Calculated properties

## amorphous HfO2 film between (110)-oriented tungsten electrodes, model's only W atom bonded to nine W, one Hf and one O in the electrode in a stack
PBEsol on r2SCAN geometries results
remark: atoms' shifts narrowly missed their lab check; one small model of the interface; the stack has a lower, rebuilt form
initial-state W 4f binding-energy shift (relative to the mean line inside the electrode): -0.11 eV